Simulation summary

Cd2GeSiAs4 [I-4], at 3 GPa | r2SCAN+SOC | cell volume per atom: 24 Å³/atom
rhombohedral Al3PtY2 [R-3m] | MACE-MPA-0 (machine-learned potential) | lowest ω_opt(Γ) (< 0 if imaginary): 84.97 cm⁻¹
SrSnP2O8 [P-3] | DFT-HSE06 | elastic stiffness constant C13: 35.49 GPa | elastic stiffness constant C33: 76.39 GPa | elastic stiffness constant C44: 26.06 GPa | ν_VRH: 0.241 | longitudinal sound velocity vl (polycrystalline): 4.678 km/s | polycrystalline transverse sound velocity: 2.732 km/s
half-Heusler PbPtZr | DFT-r2SCAN | calculated lowest direct band-gap energy E_dir: 1.683 eV